DFT results

AlZrMg₂ [P4/mmm]
functional: DFT-r2SCAN
electric field gradient Vzz at Mg: 1.54 ×10²¹ V/m²
η of the EFG at Mg: 0.14
Mg quadrupolar coupling constant CQ (absolute value): 7.41 MHz
highest NQR transition frequency for Mg: 2.21 MHz
electric field gradient Vzz at Zr: 3.42 ×10²¹ V/m²
η of the EFG at Zr: 0.00